First-principles data

compound & symmetry & functional & remark & result \\
\hline
tetragonal Ga2VHf2 & P4/mbm & r2SCAN & - & minimum Ga–Ga interatomic distance 2.48 angstrom; minimum Hf–Ga interatomic distance 2.69 angstrom; minimum V–Ga interatomic distance 2.72 angstrom \\
TiPt4Zn2Ga & P4/mmm & r2SCAN & - & per-atom electron population of the occupied Ti(3d) states 2.8; mean energy of the filled titanium 3d states measured from the Fermi level -2.95 eV; per-atom electron population of the occupied Pt(5d) states 9.1; mean energy of the filled platinum 5d states measured from the Fermi level -3.92 eV; per-atom electron population of the occupied Zn(3d) states 10; mean energy of the filled zinc 3d states measured from the Fermi level -7.74 eV \\
orthorhombic Ga2AuMgBa & Imm2 & r2SCAN & - & N(E_F) 0.45 per eV per atom \\
monoclinic Sm2Te4O11 & C2/c & HSE06 & 4f levels left out & computed direct gap E_g^dir 4.79 eV; bandgap calculated with spin–orbit coupling (SOC) 4.61 eV; computed min. direct gap (incl. SOC) 4.76 eV \\
cubic Ru4ZrY & F-43m & r2SCAN & - & G 53.2 GPa; Young's modulus 147 GPa; Poisson's ratio 0.38; density ρ 9.54 g/cc; bulk modulus B 205 GPa; elastic anisotropy (universal index) 0.24 \\
tetragonal Al4Au3Ca2Ge & P-4m2 & r2SCAN & - & total DOS at the Fermi energy calculated with SOC 0.42 per eV per atom \\
Cs3Eu2I2Br5 & I4/mmm & HSE06 & - & computed direct gap E_g^dir 3.17 eV; bandgap calculated with spin–orbit coupling (SOC) 2.86 eV \\
NbVMo6 & P4/mmm & r2SCAN & - & G 108 GPa; Young's modulus 283 GPa; Poisson's ratio 0.31; density ρ 9.59 g/cc; bulk modulus B 252 GPa; elastic anisotropy (universal index) 0.41 \\
tetragonal Sr5B4TeO14 & P4/mnc & r2SCAN & - & formation energy per atom -2.77 eV atom⁻¹ \\
monoclinic TaAlSrO5 & C2/c & r2SCAN & - & hole effective mass at 10 degrees from the crystallographic a direction 1.8 m_e; hole mass 10° off the ab-plane normal 2.7 m_e; effective mass of holes in the b direction 7.6 m_e \\
rhombohedral ReLi2Cl6 & R-3 & r2SCAN+rVV10 shifted to the HSE06 gap & - & real part of the refractive index at 589 nm with the electric field perpendicular to c 1.99; index of refraction for c-polarized light (589 nm) 1.96 \\
cubic La4PS3 & Pm-3m & r2SCAN+rVV10 & - & Re ε_r at 633 nm wavelength 0.48; imaginary permittivity ε″ at 633 nm 1.9 \\
hexagonal In5RuY3 & P-62m & r2SCAN & - & wavelength at the reflectance minimum 460 nm; R_min at the reflectivity dip 47 % \\
orthorhombic Au2Ag & Cmcm & r2SCAN & - & ε_2 at 3 eV excluding the intraband (Drude) term 6.1; ε_2 at 5 eV excluding the intraband (Drude) term 4.4 \\
triclinic Na2IrO6H6 & P-1 & HSE06 & - & largest absolute integrated magnetization in any Ir atomic sphere 0.53 μB \\
orthorhombic Ir2Sm3Si2 & Cmcm & r2SCAN & - & Re ε_r at 633 nm wavelength 3.6; imaginary permittivity ε″ at 633 nm 17 \\
rhombohedral NiMg3Cl8 & R-3m & r2SCAN+U+rVV10 shifted to the HSE06 gap & - & refractive index in the long-wavelength limit 1.74; ε_inf 3.04; index of refraction at 589 nm 1.77; long-wavelength birefringence 0.034; birefringence (λ = 589 nm) 0.037; Abbe value 45 \\
cubic CuRhZrMg & F-43m & r2SCAN & - & 4d-projected local density of states at the Fermi level per eV per zirconium atom 1.14; 4d-projected local density of states at the Fermi level per eV per rhodium atom 0.58; 3d-projected local density of states at the Fermi level per eV per copper atom 0.16 \\
Fe4OF7 & P21 & HSE06 & - & computed energy band gap 1.93 eV \\
Cu2ZnAlS4 & I-42m & r2SCAN & - & average QTAIM atomic volume of Cu 13.3 Å3; average QTAIM atomic volume of Zn 12.8 Å3; average QTAIM atomic volume of Al 5.3 Å3; average QTAIM atomic volume of S 25.8 Å3 \\
tetragonal Pt2BaO4 & I4_1/a & r2SCAN & - & O quadrupolar coupling constant C_Q (absolute value) 5.16 MHz; highest zero-field quadrupole resonance frequency of the O nuclei 1.52 MHz \\
rhombohedral RuU3Na4N8 & R-3m & r2SCAN & - & electron effective mass m* 2.40 m_e \\
orthorhombic Cu2BaGe2O7 & Pnma & r2SCAN & - & electron effective mass m* 7.80 m_e \\
Zr2MnIr4Si3 & P-4m2 & r2SCAN & - & Mn quadrupolar coupling constant C_Q (absolute value) 0.988 MHz; highest zero-field quadrupole resonance frequency of the Mn nuclei 0.296 MHz \\
Y5AsTe4 & I4/mmm & r2SCAN+rVV10 & - & wavelength at the reflectance minimum 530 nm; R_min at the reflectivity dip 20 % \\
Te2SO7 & Pmn21 & r2SCAN+rVV10 & - & single-crystal elastic constant C44 28.2 GPa; single-crystal elastic constant C55 28.4 GPa; single-crystal elastic constant C66 24.1 GPa \\
orthorhombic Pt2Mg4CaSr & Amm2 & r2SCAN & - & N(E_F) 0.56 per eV per atom \\
orthorhombic AlPtMgLa & Cmc2_1 & r2SCAN & - & R(450 nm) 56 %; R(550 nm) 55 %; R(633 nm) 55 %; R(650 nm) 54 % \\
orthorhombic U2Rb3O7 & Cmcm & r2SCAN+U & - & average Bader charge of Rb 0.85 e; average Bader charge of U 2.90 e; average Bader charge of O -1.19 e \\
orthorhombic ZnAuSrBa & Amm2 & r2SCAN & - & bulk modulus K 29 GPa \\
Sr3Pd6Bi2Sb & P-3m1 & r2SCAN & - & mean atomic volume 24.0 Å^3/atom \\
tetragonal Al4Zn3CuY2 & P-4m2 & r2SCAN & metallic, and in good metals electrons carry most of the heat & B/G ratio 1.89; longitudinal speed of sound 5.49 km s⁻¹; shear sound velocity 3.06 km s⁻¹; mean sound speed 3.41 km s⁻¹; Debye temperature 387 K; minimal lattice thermal conductivity (k_min) 0.94 W m⁻¹ K⁻¹ \\